Calculated properties

1. SiO2/Si(001) (model 3), O atom (bonded to 2 Si at 1.64 Å with an angle of 129°; 2.5 Å from the defect's centre; 1.8 Å into the Si from the interface) at a regular Si-Si bond with added NH (charge 0; 1.2 Å into the Si from the interface) in a stack: hybrid DFT (HSE06) (remark: one small model of the interface) ground-state intrinsic atomic orbital charge q_IAO of O -0.92 e
2. amorphous SiO2 on amorphous InGaZnO4 (model 2), O atom (bonded to 2 Zn at 1.88 Å and 1 In at 2.09 Å; 2.9 Å from the defect's centre; 1.2 Å into the amorphous InGaZnO4 from the interface) at an O vacancy with added H (charge +1; 0.1 Å into the amorphous SiO2 from the interface) in a stack: hybrid DFT (HSE06) (remark: one small model of the interface; includes a wider rearrangement of the stack) ground-state intrinsic atomic orbital charge q_IAO of O -1.18 e
3. Al2O3 on Si(001), O atom (bonded to 2 Al at 1.69 to 1.71 Å with an angle of 121°; 3.2 Å from the defect's centre; 2.4 Å into the amorphous Al2O3 from the interface) at a Si dangling bond (backed by two Si and one O) (charge 0; spin moment 1 μB; 0.6 Å into the Si from the interface) in a stack: hybrid DFT (HSE06) (remark: one small model of the interface) ground-state intrinsic atomic orbital charge q_IAO of O -0.93 e
4. amorphous ZrO2 on amorphous Al2O3, O atom (bonded to 3 Zr at 2.06 to 2.29 Å; 3.2 Å from the defect's centre; 5.8 Å into the amorphous ZrO2 from the other interface) at an O vacancy (charge +1; spin moment 1 μB; 5.7 Å into the amorphous ZrO2 from the interface) in a stack: hybrid DFT (HSE06) (remark: one small model of the interface) ground-state intrinsic atomic orbital charge q_IAO of O -0.85 e
5. a-Hf0.5Zr0.5O2 on a-SiO2, O atom (bonded to 1 Si at 1.61 Å and 1 Zr at 1.94 Å with an angle of 136°; 2.8 Å from the defect's centre; 0.4 Å into the amorphous SiO2 from the interface) at an O vacancy (charge 0; 0.3 Å into the amorphous Hf0.5Zr0.5O2 from the interface) in a stack: hybrid DFT (HSE06) (remark: one small model of the interface) ground-state intrinsic atomic orbital charge q_IAO of O -0.84 e
6. a-Al2O3/β-Ga2O3(-201), O atom (bonded to 2 Al at 1.76 to 1.86 Å and 1 Ga at 2.12 Å; 2.5 Å from the defect's centre; 1.2 Å into the amorphous Al2O3 from the interface) at interstitial H (charge -1; 1.1 Å into the amorphous Al2O3 from the interface) in a stack: hybrid DFT (HSE06) (remark: one small model of the interface; the glass has partly ordered) ground-state intrinsic atomic orbital charge q_IAO of O -0.86 e
7. a-Al2O3 on a-InGaZnO4, O atom (bonded to 1 O at 1.45 Å and 2 Zn at 2.15 to 2.17 Å; bonded to the added O; 5.4 Å into the amorphous InGaZnO4 from the interface) at interstitial O (charge 0; 5.3 Å into the amorphous InGaZnO4 from the interface) in a stack: hybrid DFT (HSE06) (remark: one small model of the interface; includes a wider rearrangement of the stack) ground-state intrinsic atomic orbital charge q_IAO of O -0.61 e
8. HfO2/SiO2 on Si(001), O atom (bonded to 1 Si at 1.62 Å and 1 Sb at 2.01 Å with an angle of 148°; bonded to the added Sb; 0.1 Å into the amorphous SiO2 from the Si/SiO2 interface at the channel's upper face) at a Si dangling bond (backed by two Si and one O) with Sb in place of the Si (charge 0; 0.3 Å into the Si from the Si/SiO2 interface at the channel's upper face) in a stack: hybrid DFT (HSE06) (remark: one small model of the interface) ground-state intrinsic atomic orbital charge q_IAO of O -0.92 e
9. amorphous HfO2 on amorphous SiO2, O atom (bonded to 1 Si at 1.61 Å and 1 Hf at 1.99 Å with an angle of 133°; 3.3 Å from the defect's centre; 0.7 Å into the amorphous SiO2 from the interface) at interstitial H (charge -1; 2.3 Å into the amorphous SiO2 from the interface) in a stack: hybrid DFT (HSE06) (remark: one small model of the interface) ground-state intrinsic atomic orbital charge q_IAO of O -0.87 e
10. a-HfO2 on a-In3GaZn2O8, added O atom (bonded to 3 Hf at 2.08 to 2.27 Å; 2.7 Å into the amorphous HfO2 from the interface) at interstitial O (charge -2; 2.7 Å into the amorphous HfO2 from the interface) in a stack: hybrid DFT (HSE06) (remark: one small model of the interface; includes a wider rearrangement of the stack; atoms move off their sites) ground-state intrinsic atomic orbital charge q_IAO of O -0.80 e
11. a-HfO2 on a-In2O3, O atom (bonded to 2 Hf at 2.02 to 2.06 Å and 1 In at 2.04 Å; 3.1 Å from the defect's centre; 1.2 Å into the amorphous HfO2 from the interface) at interstitial H (charge +1; 1.0 Å into the amorphous In2O3 from the interface) in a stack: hybrid DFT (HSE06) (remark: one small model of the interface) ground-state intrinsic atomic orbital charge q_IAO of O -0.75 e
12. Hf0.5Zr0.5O2/SiO2 on Si(001), O atom (bonded to 1 Hf at 2.01 Å and 2 Zr at 2.18 to 2.20 Å; 2.7 Å from the defect's centre; 1.9 Å into the amorphous Hf0.5Zr0.5O2 from the SiO2/Hf0.5Zr0.5O2 interface nearest the channel's lower face) at an O vacancy (charge 0; 2.8 Å into the amorphous Hf0.5Zr0.5O2 from the SiO2/Hf0.5Zr0.5O2 interface nearest the channel's lower face) in a stack: hybrid DFT (HSE06) (remark: one small model of the interface) ground-state intrinsic atomic orbital charge q_IAO of O -0.80 e
13. amorphous Al2O3 on amorphous In3GaZn2O8, O atom (bonded to 2 Al at 1.93 to 1.98 Å, 1 Zn at 1.98 Å and 1 In at 2.18 Å; 3.0 Å from the defect's centre; 0.5 Å into the amorphous In3GaZn2O8 from the interface) at an In vacancy with added H (charge -2; 2.3 Å into the amorphous In3GaZn2O8 from the interface) in a stack: hybrid DFT (HSE06) (remark: one small model of the interface; includes a wider rearrangement of the stack; atoms move off their sites) ground-state intrinsic atomic orbital charge q_IAO of O -1.00 e
14. HfO2/SiO2 on strained Si0.75Ge0.25(001) lattice-matched in plane to Si, O atom (bonded to 2 Si at 1.64 Å with an angle of 138°; 2.5 Å from the defect's centre; 0.1 Å into the Si0.75Ge0.25 from the Si0.75Ge0.25/SiO2 interface at the channel's lower face) at interstitial H (charge 0; spin moment 1 μB; 1.4 Å into the amorphous SiO2 from the Si0.75Ge0.25/SiO2 interface at the channel's lower face) in a stack: hybrid DFT (HSE06) (remark: one small model of the interface; the alloy is an ordered stand-in) ground-state intrinsic atomic orbital charge q_IAO of O -0.90 e
15. Si4O5N2 on Si(001), O atom (bonded to 2 Si at 1.61 to 1.63 Å with an angle of 158°; 2.5 Å from the defect's centre; 0.6 Å into the amorphous Si4O5N2 from the interface) at a regular Si-Si bond with added F (charge +1; 0.9 Å into the Si from the interface) in a stack: hybrid DFT (HSE06) (remark: one small model of the interface) ground-state intrinsic atomic orbital charge q_IAO of O -0.89 e
16. SiO2/Si0.75Ge0.25(110) system with the in-plane lattice parameter fixed to that of Si, O atom (bonded to 1 P at 1.61 Å and 1 Si at 1.63 Å with an angle of 152°; bonded to the added P; 1.8 Å into the amorphous SiO2 from the interface) at a Si dangling bond (backed by two O and one Si) with P in place of the Si (charge 0; 1.5 Å into the amorphous SiO2 from the interface) in a stack: hybrid DFT (HSE06) (remark: one small model of the interface) ground-state intrinsic atomic orbital charge q_IAO of O -0.87 e
17. a-HfO2 on a-InGaZnO4, O atom (bonded to 2 Zn at 1.87 to 1.92 Å and 1 In at 2.03 Å; 2.5 Å from the defect's centre; 0.4 Å into the amorphous InGaZnO4 from the interface) at an O vacancy (charge +2; 2.4 Å into the amorphous InGaZnO4 from the interface) in a stack: hybrid DFT (HSE06) (remark: one small model of the interface; includes a wider rearrangement of the stack; atoms move off their sites) ground-state intrinsic atomic orbital charge q_IAO of O -1.13 e
18. a-HfO2 on a-InGa3Zn2O8, O atom (bonded to 1 Zn at 1.93 Å and 2 Hf at 2.02 to 2.15 Å; 3.5 Å from the defect's centre; 1.9 Å into the amorphous HfO2 from the interface) at an O vacancy (charge 0; 1.1 Å into the amorphous HfO2 from the interface) in a stack: hybrid DFT (HSE06) (remark: one small model of the interface) ground-state intrinsic atomic orbital charge q_IAO of O -0.93 e
19. Ge(001) with an overlayer of GeO2, O atom (bonded to 2 Ge at 1.74 to 1.76 Å with an angle of 151°; 3.0 Å from the defect's centre; 1.3 Å into the amorphous GeO2 from the interface) at an O vacancy (charge 0; 0.1 Å into the amorphous GeO2 from the interface) in a stack: hybrid DFT (HSE06) (remark: one small model of the interface) ground-state intrinsic atomic orbital charge q_IAO of O -0.83 e
20. SiO2/4H-SiC (polar faces), O atom (bonded to 3 Si at 1.89 to 1.92 Å; 0.3 Å from the defect's centre; 0.9 Å into the 4H-SiC from the interface at the Si face (0001) of 4H-SiC) at a C vacancy (charge +2; 1.3 Å into the 4H-SiC from the interface at the Si face (0001) of 4H-SiC) in a stack: hybrid DFT (HSE06) (remark: one small model of the interface; atoms move off their sites) ground-state intrinsic atomic orbital charge q_IAO of O -0.78 e